{"formula": "wurtzite CoO(0001) with 5.7 bridging OH per nm² (a model of cobalt's native oxide) versus methylated amorphous SiO2 (a model of SiOCH), with 2.8 Si-CH3 and 1.4 OH per nm²", "case": "initial uptake of bis(ethylcyclopentadienyl)ruthenium after the inhibitor aniline (100 Pa; a layer with a one-molecule gap in each cell wherever it stays), precursor at 10 Pa", "xc": "transition-state theory on HSE06-D3(BJ)//r2SCAN+rVV10 (no better than guessing on published processes)", "remark": "r2SCAN+rVV10 missed its lab check on sticking probabilities; first steps on ideal surfaces, not a film's selectivity; one patch of a glass that a learned potential made; the limits are for a further step that takes 1 s or no time; the slab may have a lower form; this approach missed its lab check on selectivity; uptake on SiOCH is rough; uptake on oxidised Co is rough", "lower limit of log10 of the uptake rate on oxidised Co over that on SiOCH at 150 °C": -2.8, "upper limit of log10 of the uptake rate on oxidised Co over that on SiOCH at 150 °C": 0.5}